Calculations on the step from cyclo[C(C(CH)(CH3))CHCHC(CH3)CHCH]* and O* (initial state) to cyclo[C(C(C)(CH3))CHCHC(CH3)CHCH]* and OH* (final state) on the Ru(0001) facet with r2SCAN+rVV10//rev-vdW-DF2 (remark: not checked against measurements) yield a reaction energy for separately adsorbed reactants and products of 0.54 eV.